Simulation summary

| Crystal | Space group | Case | Method | Remark | Result |
|---|---|---|---|---|---|
| the reaction NH2NH* → NH2* + NH* on Mo(110) | - | - | RPBE//rev-vdW-DF2 | - | activation energy from the adsorbed reactant 0.44 eV |
| MgSiO₃ in the amorphous state | - | reaction Si-O + HF → Si-F + H-O of one molecule with one Si-O bond, at one 1.62 Å bond picked as typical, with the attacked Si bonded to 4 O, and the leaving O to 1 Si and 2 Mg at angles of 98° and 130° to the bond | PBE0-D3(BJ) on r2SCAN+rVV10 geometries | barely checked against measurements; a learned potential made the glass; other bonds change too; probably about 0.2 eV too low, to judge by coupled cluster on molecules; the search is unsure in glasses with a metal; the highest of 2 saddles | energy of the activated complex relative to the free gas and the bare glass 1.49 eV |
| aqueous [Ag(CN)4]³⁻ | - | tetrahedral, singlet, ligand bound by 4 C; ligand, in any protonation state: cyanide | B3LYP-D4/C-PCM with no outer waters | - | Ag–C(ligand) bond length 2.259 Å |
| F at the Σ9 (221)[1-10] symmetric tilt grain boundary in fcc Rh | - | one solute atom per 0.87 nm² | RPBE | only its sign in r2SCAN was checked against measurements | Rice-Wang ΔW_sep per solute, most favorable free-surface site on either side of the fracture (< 0 embrittling) -2.85 eV |
| Al3Ti | I4/mmm | 0.2 at.% excess Ti, D022 structure | r2SCAN + transition-state theory with r2SCAN vibrations | this method missed its lab check on diffusion in compounds; a lower path may exist | local Arrhenius slope −k_B ∂ln D/∂(1/T) at 300 °C for net-transport, non-tracer D of Al along c 3.38 eV; log10 of the mass-transport (non-tracer) diffusion coefficient of Al along the c axis in cm²/s at 100 °C -46.7; log10 of the mass-transport (non-tracer) diffusion coefficient of Al along the c axis in cm²/s at 300 °C -30.8; log10 of the mass-transport (non-tracer) diffusion coefficient of Al along the c axis in cm²/s at 400 °C -26.4; frequency factor D_0 for net transport of aluminum along c, as distinct from tracer diffusion 0.08 cm²/s; activation volume for net-transport (non-tracer) diffusion of Al along the c axis 1.05 atomic volumes |
| anatase TiO2 | I41/amd | Ta on Ti's site, with the pure elements as reservoirs | rev-vdW-DF2 with HSE06 band edges | not checked against measurements | formation energy with the Fermi level at midgap -0.79 eV; preferred defect charge q with the electron chemical potential at mid-gap 1 e |
| amorphous In-Zn oxide (In:Zn = 1:5) | - | In atom (neighbours O at 2.16, 2.16, 2.19, 2.22, 2.24 and 2.31 Å; nearest metal Zn at 3.06 Å; 3.88 Å from the defect) at interstitial H (charge 0; as H on metal; nearest metals Zn at 1.7 Å, Zn at 1.7 Å, In at 2.8 Å, Zn at 3.0 Å and In at 3.0 Å) | HSE06 on r2SCAN geometries | a learned potential made the glass; the structure isn't a minimum in HSE06; this form is never the stable one in HSE06 | s-like net spin within the atom's PAW radius -0.002 electrons; on-site p spin magnetisation within the PAW radius -0.003 electrons; d contribution to the atomic spin moment inside the PAW sphere 0.000 electrons |
| fluorinated ZnO(10-10) in the wurtzite structure, 11.9×10¹⁴ F/cm² | - | ligand transfer F* + SiHCl(CH3)2 → H* + SiFCl(CH3)2, which hands H to a top Zn atom (originally bonded to 4 F and 1 O), 1.34 nm² cell | rev-vdW-DF2//r2SCAN+rVV10 | not checked against measurements; other bonds change too; the surface is metastable, as it has a lower form | net reaction energy including product desorption, relative to the separated reactants -0.12 eV; energy change from the separated reactants to the products as adsorbed, desorption not included -0.74 eV; desorption energy of the gaseous reaction product 0.62 eV |
| Rh(CH3NC(CH2)NCH3) adsorbed on Si-terminated MnP-type RhSi(011) (axes b < a < c) | - | - | rev-vdW-DF2 | - | q_Bader(ads) -1.65 e; Δφ on adsorption at 1.58 nm² per adsorbate -0.49 eV; highest-frequency harmonic mode of the adsorbate 3053 cm-1 |
| homogeneous gas-phase reaction of MoO₂I₂ with SiH₃N(CH₃)₂ producing MoO₂(N(CH₃)₂)I with release of SiH₃I | - | - | ωB97X-D3(BJ) | - | ΔS‡(298 K, 1 bar) relative to separated reactants on the singlet surface -200.2 J/(mol K); ZPE contribution to ΔH‡ relative to the separated reactants on the singlet surface 4.9 kJ mol⁻¹ |
| antipolar orthorhombic Pbca Hf₀.₅Zr₀.₅O₂ with a gadolinium cation fraction of 6.25% and a compensating oxygen-vacancy concentration of 1.56% of O sites | - | clamped to the polar phase's (111) plane at -1% biaxial strain, in its own lowest orientation, one quasi-random Hf15Zr15Gd2O63 cell | r2SCAN+rVV10 | not checked against measurements | energy referenced to the polar Pca21 film -12.5 meV per formula unit |
| reaction [RuCl2(CO)3]2(g) + 10 SiH3Cl(g) → Ru2Si3(s) + 7 SiCl2(g) + 6 CO(g) + 15 H2(g) | - | - | CCSD(T) with measured sublimation enthalpies and rev-vdW-DF2's formation energy of the solid | - | reaction enthalpy at 298 K 7.62 eV |